Calculated properties

Cd₅OS₄ in Cmc2₁ / r2SCAN+rVV10 / lowest optical vibration at Γ: 39 cm⁻¹ / highest vibration at Γ, with the longitudinal shift: 437 cm⁻¹ / mean frequency of the polar vibrations: 245 cm⁻¹
Ba₃Ge₂As₄ in P2₁/c / r2SCAN+rVV10 / lowest optical vibration at Γ: 32 cm⁻¹ / highest vibration at Γ, with the longitudinal shift: 261 cm⁻¹ / largest principal static permittivity: 20.4